Calculated properties

With HSE, we obtain for As replacing Fe (As_Fe) in rhombohedral FeBiO₃ (1 out of 8) a substitutional energy of 2.99 eV. Calculations on Cd replacing Ga (Cd_Ga) in Ga₂Sc₆N (space group Fm3̄m) (1 out of 8) with HSE yield a substitutional energy of 0.59 eV. With HSE, we obtain for Ca substituting for Na in KNaTa2O6 (space group Fm-3m) (1 in 4) (remark: doubtful: it includes the strain energy of another functional's geometry) a substitutional energy of -1.41 eV. Calculations on Te replacing S (Te_S) (site 2 of 3) in a sheet of Pt₂HfS₃Se₃ (1 out of 9) with DFT-LDA (remark: doubtful: it includes the strain energy of another functional's geometry) yield a substitutional energy of 0.08 eV. Calculations on Mo replacing W (Mo_W) in Ir₃W (space group Pm3̄m) (1 out of 8) with PET-MAD-S 1.6 (machine-learned potential) yield a substitutional energy of 0.07 eV. With r²SCAN, we obtain for B replacing N (B_N) (next to 3 Hf, 2 Ti and 1 Zr) in Ti₂ZrHf₅N₄ (space group P1) (1 out of 12) a substitutional energy of 2.59 eV. Calculations on Ge replacing Ru (Ge_Ru) in rutile-type RuO₂ (1 out of 8) with r²SCAN yield a substitutional energy of -1.31 eV. Calculations on Ru replacing Al (Ru_Al) in AlZr₃C₂ MAX phase (1 out of 6) with r²SCAN yield a substitutional energy of 1.08 eV. With optB88-vdW, we obtain for Mg replacing Al (Mg_Al) in AlGa₂AsSb₂ (space group Cm) (1 out of 6) (remark: doubtful: it includes the strain energy of another functional's geometry) a substitutional energy of 0.44 eV. Calculations on V substituting for Hf in HfIrCuAl (space group F-43m) (1 in 8) with r²SCAN yield a substitutional energy of 0.84 eV. Calculations on Ge replacing In (Ge_In) (site 3 of 3) in In₅La₃ (space group Cmcm) (1 out of 20) with r2SCAN+SOC (remark: doubtful: it includes the strain energy of another functional's geometry) yield a substitutional energy of -0.36 eV. Calculations on Si replacing Sb (Si_Sb) in half-Heusler NiErSb (1 out of 8) with mBEEF (remark: doubtful: it includes the strain energy of another functional's geometry) yield a substitutional energy of 1.35 eV. With HSE, we obtain for Pb substituting for Sb in In3SbS6 (space group P21/m) (1 in 4) (remark: doubtful: it includes the strain energy of another functional's geometry) a substitutional energy of 0.42 eV. Calculations on Ga substituting for Hg in HgZn3Se4 (space group P3m1) (1 in 4) with optPBE-vdW (remark: doubtful: it includes the strain energy of another functional's geometry) yield a substitutional energy of -0.49 eV. Calculations on Mn replacing Cu (Mn_Cu) in Cu₄CsS₃ (space group P4/mmm) (1 out of 16) with PET-OMat-S (machine-learned potential) yield a substitutional energy of -0.80 eV. With GGA-PBEsol, we obtain for Zn replacing Fe (Zn_Fe) in FeHf₅Sb₂ (space group C2/c) (1 out of 4) a substitutional energy of 0.31 eV.